Laves phase CsBi$_2$, tin on the bismuth site, 1 in 16 by GGA-PBE (remark: doubtful: the k-mesh, or the interpolation on it, may be too coarse) -> substitution energy 0.5 eV
MoSTe, selenium on the sulfur site in a sheet, 1 in 12 by PET-MAD-S 1.6 (machine-learned potential) -> substitution energy 0.2 eV
rhombohedral AuInTe$_2$ (R3m, No. 160), bromine on the tellurium site (next to 3 Au and 1 In), 1 in 14 by GGA-PBEsol -> substitution energy 0.2 eV
monoclinic In$_3$AlN$_4$ (Cm, No. 8), oxygen on the nitrogen site (site 3 of 4), 1 in 16 by r²SCAN (remark: doubtful: it includes the strain energy of another functional's geometry) -> substitution energy -2.2 eV
Ga2ScN3 (P63mc), C substituting for N (next to 3 Ga and 1 Sc), 1 in 24 by SevenNet-l3i5 (machine-learned potential) -> substitution energy 2.8 eV
beta-PbO (Pbcm), In substituting for Pb, 1 in 16 by PET-OMat-S (machine-learned potential) (remark: doubtful: it includes the strain energy of another functional's geometry) -> substitution energy 0.6 eV
ThOSe (P4/nmm), As substituting for Se, 1 in 8 by MACE-MPA-0 (machine-learned potential) -> substitution energy 2.3 eV
monoclinic GeSi$_2$N$_4$ (Cc, No. 9), gallium on the germanium site, 1 in 4 by PET-OMat-S (machine-learned potential) -> substitution energy 0.4 eV
half-Heusler LuNiSb (F-43m), Sc substituting for Lu, 1 in 8 by PET-OMat-S (machine-learned potential) -> substitution energy 0.0 eV
trigonal SnPtS$_2$Se$_2$ (P3m1, No. 156), phosphorus on the selenium site (site 1 of 4), 1 in 12 by GGA-PBE (remark: doubtful: it includes the strain energy of another functional's geometry) -> substitution energy 0.7 eV
trigonal TiS$_2$ (P$\bar{3}$m1, No. 164), arsenic on the sulfur site, 1 in 18 by PBE+D3(BJ) -> substitution energy 2.0 eV
As1 Br2 Rb1 Sn2 (P-6m2, no. 187), tellurium-for-bromine substitution (Te_Br), 1-in-8 replacement by MACE-MPA-0 (machine-learned potential) -> substitution energy 1.2 eV
W2SSe3 (P-6m2), Te substituting for Se (site 3 of 3), 1 in 18 by SevenNet-0+D3(BJ) (machine-learned potential) -> substitution energy 0.9 eV
monoclinic Al$_6$AsP$_2$Sb$_3$ (Cm, No. 8), tellurium on the arsenic site, 1 in 4 by GGA-PBE (remark: doubtful) -> substitution energy 0.6 eV
trigonal Sc$_2$InAl$_3$N$_6$ (P31m, No. 157), carbon on the nitrogen site (next to 3 Al and 1 In), 1 in 18 by GGA-PBE (remark: doubtful: it includes the strain energy of another functional's geometry) -> substitution energy 3.9 eV
trigonal ZrPtS$_2$Se$_2$ (P3m1, No. 156), bromine on the sulfur site (next to 3 Zr), 1 in 8 by rev-vdW-DF2 -> substitution energy 0.2 eV
Li2SrHfGe2 (P-62m), Bi substituting for Ge (next to 6 Li), 1 in 12 by revTPSS (remark: doubtful: it includes the strain energy of another functional's geometry) -> substitution energy -0.2 eV
triclinic SiPCl (P1, No. 1), selenium on the chlorine site, 1 in 10 by r²SCAN+D4 (remark: doubtful: it includes the strain energy of another functional's geometry) -> substitution energy 1.0 eV
Hf2Zr2Si4Se3S (Cm), As substituting for Si, 1 in 16 by r²SCAN+rVV10 (remark: doubtful: it includes the strain energy of another functional's geometry) -> substitution energy 0.1 eV
NbWTe4 (Cm), P substituting for Te (site 2 of 4), 1 in 24 by PET-OMat-S (machine-learned potential) (remark: doubtful: it includes the strain energy of another functional's geometry) -> substitution energy 0.5 eV
PbMgSeTe (R3m), Al substituting for Pb, 1 in 7 by r²SCAN+rVV10 -> substitution energy 1.1 eV
La6In2CO (P4/mmm), Cl substituting for O, 1 in 4 by GGA-PBE -> substitution energy 3.0 eV
diamond-cubic Ge (Fd-3m), N substituting for Ge, 1 in 32 by MACE-MPA-0 (machine-learned potential) -> substitution energy 1.7 eV
rhombohedral NaLiNb$_2$O$_6$ (R3, No. 146), zinc on the lithium site, 1 in 4 by PET-OMat-S (machine-learned potential) -> substitution energy 2.1 eV
SnSSe (P2/m), P substituting for Se, 1 in 8 by PET-OMat-S+D3(BJ) (machine-learned potential) -> substitution energy 1.6 eV
D022 ZrAl$_3$, mercury on the aluminum site (site 2 of 2), 1 in 27 by WC (remark: doubtful: it includes the strain energy of another functional's geometry) -> substitution energy 0.7 eV
triclinic Sb$_2$SeTe$_2$ (P1, No. 1), arsenic on the tellurium site (site 2 of 4), 1 in 12 by PET-MAD-S 1.6 (machine-learned potential) (remark: doubtful: it includes the strain energy of another functional's geometry) -> substitution energy 0.7 eV
trigonal ZrTiS$_4$ (P$\bar{3}$m1, No. 164), niobium on the zirconium site, 1 in 4 by rVV10 -> substitution energy 1.6 eV
cubic Pa$_3$Sb$_4$ (I$\bar{4}$3d, No. 220), hafnium on the protactinium site, 1 in 12 by GGA-PBEsol -> substitution energy 0.5 eV
Cd5ZnSeTe5 (P3m1), Sb substituting for Te (site 4 of 5), 1 in 15 by SevenNet-l3i5 (machine-learned potential) -> substitution energy 1.0 eV
Ti2HfCN2 (P-3m1), W substituting for Ti, 1 in 8 by SCAN (remark: doubtful: it includes the strain energy of another functional's geometry) -> substitution energy 2.9 eV
trigonal InGa$_2$BP$_4$ (P3m1, No. 156), cadmium on the indium site, 1 in 4 by GGA-PBE -> substitution energy 0.4 eV